First-principles data

1. FeCoMn [P3m1]: PET-OMat-S (machine-learned potential) shear modulus (Hill average) 122.5 GPa, Young's modulus (Hill average) 302.4 GPa, elastic constant C11 395.3 GPa, elastic constant C12 105.9 GPa, elastic constant C13 57.66 GPa, elastic constant C33 472.7 GPa